DFT results

With r²SCAN, we obtain for Cu2SiTe2S (Cmc21) a volume of 23 Å³/atom.